At the HISS level, KBa2O6At [R-3] shows a lowest Γ-point phonon frequency excluding acoustic modes (imaginary reported as negative) of 44.42 cm-1.
According to DFT-HSE06, Hf$_{2}$MoC$_{3}$ [P3m1, no. 156] has a theoretical E$_{g}$ of 0.0 eV.